DFT results

Formula & Symmetry & Functional & Mean distance d$_{avg}$ of the 12 nearest atoms from the Hf site [Å] \\
\hline
HfWGa6 & C2/m & DFT-PBE & 2.881 \\